Formula	Space group	Theory	Result
MnNi5Ga2	I4/mmm	DFT-r2SCAN	second-order elastic constant C11 269 GPa; second-order elastic constant C12 105 GPa; second-order elastic constant C13 160 GPa; second-order elastic constant C33 210 GPa; second-order elastic constant C44 126 GPa; second-order elastic constant C66 81.4 GPa
F5 In1 Li1 Na1	C2/c	DFT-r2SCAN	valence-band separation Ev1 − Ev2 0.00 eV
Nb3WS6	P6322	DFT-r2SCAN	average Bader charge of Nb 1.50 e; average Bader charge of W 1.43 e; average Bader charge of S -0.99 e
graţianite (Bi2MnS4)	-	DFT-r2SCAN	second-order elastic constant C46 0.8 GPa
Bi1 Cs1 Se4 Sn1	P2_1/m	r2SCAN+rVV10	mean atomic volume 33.5 Å³ per atom
Sc3CSb	Pm-3m	DFT-r2SCAN	absorption cross section per particle volume (C_abs/V) for a small sphere immersed in water, 400 to 700 nm 16 μm²/μm³; absorption cross section per particle volume (C_abs/V) for a small sphere immersed in water, 700 to 1350 nm 8.7 μm²/μm³
Cl2 Li5 P1 S4	Amm2	DFT-r2SCAN	b-axis hole effective mass 0.66 m_0; mh* (∥ c) 4.2 m_0; mh* along a 5.4 m_0
CeCdAsN	P4/nmm	DFT-r2SCAN	hole eff. mass (ab plane) 0.33 m_0; mh* (∥ c) 0.67 m_0